First-principles data

Within r²SCAN+rVV10, a free-standing (111) film of 6 cation layers cut from polar orthorhombic (Pca21) ZrO2 (polar axis c, with 1 × (OH⁻ added on the positive face and H⁺ added on the negative face), doped with 1 Ti for Zr per 46 Å² cell, dopants in the outermost cation layer at the polarization's positive face) (remark: this method missed its lab check) is found to have an E_seg (vs. middle of the film, negative = favorable) of -0.340 eV per Ti.